Simulation summary

Calculations on TiMnIrSn (F-43m) with HSE06 hybrid DFT yield a computed largest spacing between adjacent energy levels near the Fermi level of 1.278 eV and a computed E_gap (HOMO-LUMO) of 1.278 eV.
Calculations on a neutral Al-on-Ga antisite in a sheet of GaAlSe3 (30-atom cell) with HSE06 hybrid DFT yield a computed largest spacing between adjacent energy levels near the Fermi level of 2.769 eV and a computed E_gap (HOMO-LUMO) of 2.769 eV.